Simulation summary

PBEsol ΔSCF on r2SCAN+rVV10 geometries predicts that a surface Ga atom (bonded to 4 O, and to N of the adsorbate; 1.7 Å below the adsorbate-free surface's top heavy atom) beside intact adsorbed ZrCp(NMe2)3 on bare amorphous InGaZnO4 (coverage 0.86 per nm²) (remark: its lab check passed, but had no case like this; one small patch, and a learned potential made the glass; its calibration, in a metal, may not carry over; at best metastable, as a reacted form is lower) has a binding energy E$_b$ of the gallium 2p3/2 level with respect to the vacuum level of the surface without adsorbates (calibrated to one measured line) of 1122.55 eV.